- α-cristobalite SiO₂(101) surface with a single-silanol density of 4.9 nm⁻², reaction O-InMe2* → O-In(CH2)* + CH4 (hydrogen transfer between ligands; following O-H* + InMe3 → O-InMe2* + CH4; the grafted In is bonded to one O and one OH of the surface), 1.63 nm² cell: HSE06-D3(BJ)//r²SCAN+rVV10 (remark: not checked against measurements; other bonds change too) reaction energy ΔEr to the isolated products 0.02 eV
- a-Zr₂Al₂O₇, one triplet O2 molecule, at one cell's lowest site, centred 1.73 Å from the nearest atom of the undisturbed glass, closest contact O to O 2.46 Å: r²SCAN on r²SCAN+rVV10 geometries (remark: not checked against measurements; a learned potential made the glass; bonds of the glass change; the search can miss sites where the gas takes an electron or reacts) ΔE_sol (free gas → dissolved state, negative if exothermic) 0.94 eV
- zinc-blende SiGe, Hg replacing Si (HgSi), an ordered alloy, charge -1, spin 1/2, about Cs symmetry, nucleus: Hg with 4 Ge at 2.50 to 2.63 Å, part of the defect, 2.63 Å from the atom with the most spin: HSE06 (remark: sensitive to the k-mesh; the isotropic part lacks core polarization) isotropic ¹⁹⁹Hg hyperfine coupling a -378 MHz, anisotropic ¹⁹⁹Hg hyperfine constant b (A∥ = a + 2b) 140 MHz
- NH₃/CoAl(110) adsorption system (Al/Co-terminated, 6.6 Al(CH₃)/nm² preadsorbed), 0.91 nm² cell: rev-vdW-DF2 total net Bader charge summed over the adsorbate atoms -0.07 e, Δφ on adsorption -0.40 eV, upper end of the adsorbate's harmonic vibrational spectrum 3428 cm-1
- cubic yttrium oxide, H-Ge pair (Hᵢ–Ge_Y), charge +1, spin 1/2, on the Y site with 6 O at a mean 2.28 Å, about C1 symmetry: r²SCAN on HSE06 geometries (remark: this charge is never the stable one) sum of Ge atomic spin populations 0.33 electrons, sum of H atomic spin populations 0.15 electrons, sum of O atomic spin populations 0.49 electrons, sum of Y atomic spin populations 0.02 electrons
- TiSi2 (space group Cmcm), Ar migration by the interstitial mechanism, on the way Ar takes a site of Si and pushes that atom out, at the highest saddle for diffusion in three dimensions, Ar next to 3 Ti and 4 Si, host Si displaced off the lattice sites: r²SCAN (remark: rough, from a coarse k-mesh) relaxation volume 32.5 Å3
- interface-adjacent H interstitial at the coherent Al₀.₅Ga₀.₅N/GaN(0001) heterointerface, 5.1 Å into the GaN from interface 2, the N face, (000-1), of GaN against Al0.5Ga0.5N, bonded to 1 N at charge +1, bonded to 3 Ga at charge -1, Fermi level at the VBM of GaN, against H2 molecules: r²SCAN (remark: one site in one model; its depth differs with its charge; not checked against measurements) E_form(q = +1) -0.19 eV
- monoclinic hafnium oxide, N-Zr pair (Nᵢ–Zr_Hf), charge +1, atom: N with 2 O at 1.46 to 1.51 Å, 1 Zr at 2.16 Å and 1 Hf at 2.45 Å, part of the defect: r²SCAN ΔSCF (remark: such values missed their lab check) N 1s core-level binding energy shift relative to substitutional N on the O site in charge state -1 5.59 eV, initial-state N 1s binding-energy shift with respect to the N_O defect with charge -1 5.06 eV, final-state component of the N 1s CLS (vs. N_O with q = -1) 0.53 eV
- amorphous In-Zn oxide (In:Zn = 5:1), O atom (neighbours Zn at 2.07 Å (which has 4 O), In at 2.16 Å (5 O), In at 2.19 Å (6 O), In at 2.33 Å (6 O)), defect-free, quenched sample 3, 1 eV broadening, energy scale calibrated to ZnO's measured peak: r²SCAN with a full core hole (remark: not checked against measurements; a learned potential made the glass) O K-edge σ_abs at peak 1 of 3 0.98 Mb, O K-edge XAS intensity at the top of peak 2 of 3 (as a cross section) 1.02 Mb, peak absorption cross section σ_peak at the oxygen K edge (3rd peak out of 3) 0.77 Mb
- 2H-MoS2 (P63/mmc) with Sn on 4.17% of the Mo sites (7.7×10²⁰ cm⁻³), bulk layered crystal, periodic array of neutral dopants, at the undoped r2SCAN+rVV10 lattice, site symmetry mm2, no spin-orbit coupling: LAK on r²SCAN+rVV10 geometries (remark: not checked against measurements; another form is close in energy, and other methods may prefer it) shift on doping of the fourth-lowest level into which the conduction band edge splits (majority spin) -0.001 eV, spectral weight of the fourth-lowest level into which the conduction band edge splits (majority spin) 15 %, shift on doping of the fifth-lowest level into which the conduction band edge splits (majority spin) 0.121 eV, spectral weight of the fifth-lowest level into which the conduction band edge splits (majority spin) 22 %
- amorphous Al₂O₃ film on bixbyite-phase In₂O₃(001), In atom (bonded to 5 O at 2.06 to 2.22 Å and 1 Cl at 2.45 Å; bonded to the added Cl; 4.0 Å into the bixbyite In2O3 from the interface) at an O vacancy with added Cl (charge +1; 2.5 Å into the bixbyite In2O3 from the interface) in a stack: PBEsol ΔSCF on HSE06 geometries (remark: atoms' shifts narrowly missed their lab check; one small model of the interface; includes a wider rearrangement of the stack) In 3d core-level shift (CLS) referenced to the same atom in the defect-free cell 0.45 eV, initial-state component of the In 3d CLS vs. the same atom in the defect-free cell 0.55 eV, In 3d ΔBE, final-state part (with defect minus without, same atom) -0.10 eV
- monoclinic zirconia (space group P2₁/c, #14), F-Cl pair (Fᵢ–Cl_O), in its lowest form at each charge: HSE06 (remark: not checked against measurements) E_f(strained) − E_f(unstrained) for q = +2 at EF = E_VBM, hydrostatic ΔV/V0 = -1.5% 310 meV, E_f(strained) − E_f(unstrained) for q = +2 at EF = E_VBM, hydrostatic ΔV/V0 = +1.5% -297 meV, change in defect formation energy at -2% biaxial strain in the (001) plane for charge state +2, with the Fermi level at the VBM -49 meV, change in defect formation energy at +2% biaxial strain in the (001) plane for charge state +2, with the Fermi level at the VBM -146 meV, ΔE^f (q = +2, EF = Ev, σ ∥ [100], ε = -1%) 61 meV, ΔE^f (q = +2, EF = Ev, σ ∥ [100], ε = +1%) -53 meV
- layered hexagonal (held flat) AlN with In on 4.17% of the cation sites and Gd on 4.17% of the cation sites, stress-free, one quasi-random Al44In2Gd2N48 cell: r²SCAN+rVV10 (remark: not checked against measurements) lattice parameter a 3.339 Å, c-axis lattice parameter 4.246 Å
- reactant-complex minimum on the gas-phase potential energy surface for the protolysis ScBr₃ + (CH₃)₃CNH₂ → Sc((CH₃)₃CNH)Br₂ + HBr, singlet: r²SCAN-D4//ωB97X-D3(BJ) (remark: not checked against measurements) enthalpy change from the free reactants at 298 K -171.3 kJ mol⁻¹
- In vacancy close to the interface between HfO₂ and the In-terminated InAs(001) surface, 0.2 Å into the InAs from interface 2, the lower cation-terminated (001) face of InAs against HfO2, at a site bonded to 2 As + 3 O: HSE06 (remark: one site in one model; one charge is only metastable; includes a wider rearrangement of the stack; the defect moves or rebonds away from this site; this method missed its lab check) -1/-2 CTL relative to the InAs VBM 0.68 eV, trap depth below the InAs conduction band edge, -1/-2 transition -0.44 eV, ε(-1/-2) − E_VBM, a-HfO₂ 2.84 eV, energy from the -1/-2 transition level up to the amorphous HfO₂ CBM 2.71 eV
- AlN(101̄0) with every top-layer Al capped by one OH group and every top-layer N capped by one H, recoil ejection of Al from the surface, kick along the outward normal to the Al atom, which has 4 Al-N bonds to the surface and lies 3.09 Å below the highest atom, 0.93 nm² cell at 0 K: HSE06 on r²SCAN geometries (remark: not checked against measurements) vertical dissociation energy for removing a neutral aluminum atom at fixed geometry 14.02 eV
- surface reaction RuCl(CO)₂_ads → Ru(CO)₂_ads + Cl_ads on RuAl(110), Al/Ru termination: r²SCAN+rVV10//rev-vdW-DF2 (remark: this method puts whole depositions too far uphill; the slab's lower magnetic state isn't used) reaction energy at infinite separation of the adsorbed species -0.02 eV
- first transition state of Si-N bond cleavage by the F⁻ ion in Si(NH₂)₂(OH)-NHSiH₃, a SiN_x cluster model, in aqueous solution, 6 further explicit waters, etchant at 1 mol/L, associative path; at this point: Si-F forms: B3LYP-D4/C-PCM interatomic distance r(Si-N) for the bond to the departing group 1.733 Å, imaginary frequency magnitude 112 cm-1, bond-forming Si–F distance 2.153 Å, angle between the forming bond and the leaving-group bond 83 °
- gallium zinc oxide (amorphous, 2 Ga per 1 Zn), O atom (bonded to 2 Ga and 1 Zn; 1.99 Å from the defect) at interstitial H (charge +1; as a hydroxyl; nearest metals Ga at 2.3 Å, Ga at 2.6 Å, Ga at 2.7 Å, Ga at 3.1 Å and Ga at 3.3 Å): r²SCAN (remark: such values missed their lab check; a learned potential made the glass; includes a lasting rearrangement of the glass) nuclear quadrupole coupling constant C_Q of ¹⁷O 4.18 MHz, quadrupole asymmetry parameter η 0.34
- ZrO₂ (polar orthorhombic, No. 29) doped with Ba and W on 6.25% and 6.25% of the cation sites respectively, stress-free, one quasi-random Zr28Ba2W2O64 cell, uniform polarization reversal through the tetragonal structure: r²SCAN+rVV10 (remark: this method missed its lab check; probably an upper bound; the tetragonal structure is distorted; real films switch at far lower fields) intrinsic coercive field from the maximum slope of the switching path, forward 8.1 MV/cm, theoretical intrinsic coercivity from the steepest slope of the polarization-reversal path, backward 9.4 MV/cm
- gas-phase ligand exchange Sc(Me-amd)Cp2 + AlCl3 → ScCp2Cl + Al(Me-amd)Cl2, Me-amd: N,N'-dimethylacetamidinate: ωB97X-D3(BJ) ΔSr(T = 298 K, P = 1 bar) 9.3 J/(mol K), ZPE contribution to the enthalpy of reaction 3.9 kJ mol⁻¹
- the aqueous cleavage of the Si-O bond of Si(OH)F2-OH by water (helped by H3PO4), 3 further explicit waters, etchant at 1 mol/L, associative path: ωB97M-V/C-PCM//B3LYP-D4 (remark: this method missed its lab check; the change with temperature is unreliable) log10 k (Eyring, per bond, k in s⁻¹, 80 °C, 1 M etchant) 4.1, log10 k (Eyring, per bond, k in s⁻¹, 160 °C, 1 M etchant) 3.8
- the product complex of the gas-phase ligand exchange NbF5 + In(CH3)3 → Nb(CH3)F4 + In(CH3)2F, singlet: ωB97X-D3(BJ) S_rel (298 K, 1 bar, separated reactants as zero) -175.0 J/(mol K), F–In bond length (additional bond between the reactants) 2.21 Å, Mayer bond order (MBO) of the additional F–In bond linking the reactants 0.25, sum of Hirshfeld charges on the atoms of the first reactant -0.29 e
- wurtzite GaN (space group P63mc), Fe on Ga's site next to P on N's site, charge -1, spin 2, about Cs symmetry, nucleus: Ga with 4 N at 1.91 to 1.96 Å, 3.14 Å from the atom with the most spin, mean of 2 alike: HSE06 e²qQ/h for ⁶⁹Ga -12.5 MHz, η 0.39, atomic spin population (Voronoi partitioning) 0.008 electrons, s-projected spin magnetization within the atom's PAW sphere 0.003 electrons, net p-electron spin within the atom's projector augmented-wave sphere 0.003 electrons, d-projected spin magnetization within the atom's PAW sphere 0.003 electrons
- free sheet of graphene, recoil ejection of C from the surface, kick 25° from the outward normal at a random open azimuth to the C atom, which has 3 C-C bonds to the surface and is outermost, 3.91 nm² cell at 0 K, one trajectory after a recoil of 22.07 eV: r²SCAN molecular dynamics magnetisation integrated within the C's atomic spheres at t = 35.94 fs 1.00 Bohr magnetons, magnetisation integrated within the C's atomic spheres at t = 44.63 fs 1.03 Bohr magnetons
- an O vacancy in amorphous In-Ga-Zn oxide (In:Ga:Zn = 2:1:1), 171-atom sample no. 2: r²SCAN (remark: a learned potential made the glass; not checked against measurements; the RPA puts such levels lower in energy) depth of the thermodynamic transition level ε(+2/0) below the CBM, using the most stable site for each charge -0.64 eV
- gallium zinc oxide (amorphous, 1 Ga per 1 Zn), Zn atom (bonded to 4 O; 3.54 Å from the defect) at an O vacancy holding two H (charge 0; as two H on metals; the missing O was bonded to 2 Ga and 1 Zn; nearest metals Ga at 1.7 Å, Ga at 2.0 Å, Zn at 2.4 Å, Zn at 3.0 Å and Zn at 3.3 Å): r²SCAN (remark: not checked against measurements; a learned potential made the glass; with the core hole its sign may differ) Zn 1s BE shift (initial state only) vs. mean Zn BE of the defect-free film 0.41 eV, Zn 1s binding energy shift without final-state effects, relative to the same atom in the absence of the defect 0.02 eV
- second transition state in the aqueous oxidation of the Si-H bond of SiH(GeH3)2-H (a cluster model of SiGe) by H2O2 with NH3, 3 further explicit waters, etchant at 1 mol/L, its parts already together, multistep oxidation; at this point: H-O forms, Si-H breaks and O-O breaks: B3LYP-D4/C-PCM interatomic distance r(Si-H) for the bond to the departing group 1.611 Å, imaginary frequency magnitude 648 cm-1
- indium zinc oxide (amorphous, 2 In per 1 Zn), O atom (bonded to 2 In and 1 Zn; 2.85 Å from the defect) at an O vacancy (charge +2; the missing O was bonded to 3 In and 1 Zn; nearest metals Zn at 2.1 Å, In at 2.4 Å, In at 2.5 Å, In at 3.0 Å and Zn at 3.7 Å): HSE06 on r²SCAN geometries (remark: such values missed their lab check; a learned potential made the glass; includes a lasting rearrangement of the glass) nuclear quadrupole coupling constant C_Q of ¹⁷O 6.16 MHz
- W2C (space group P-31m), Pd on W's site, rich limits set by the pure elements or spontaneous vacancies, ignoring other compounds: PBEsol on r²SCAN geometries (remark: not checked against measurements) dissolution energy of Pd from bulk Pd (W-rich) 1.17 eV, dissolution energy of Pd from bulk Pd (C-rich) 1.07 eV
- OsAl (space group Pm-3m), Pt migration by the vacancy mechanism, on Al's site, paired with a vacancy of Al: RPBE on r²SCAN geometries (remark: not checked against measurements; a lower, disordered structure isn't counted; in the lowest pair an atom of Os has filled the Al vacancy and left its own site empty) vacancy–solute binding energy, positive for attraction 0.63 eV
- clean TiN(100), reaction AlMe2* → AlMe* + Me* (further dissociation; following AlMe3 → AlMe2* + Me*; the grafted Al is bonded to one N of the surface), 1.16 nm² cell: r²SCAN+rVV10 (remark: its electronic state is in doubt; the saddle may be that of another motion) ZPVE correction to the activation barrier -0.05 eV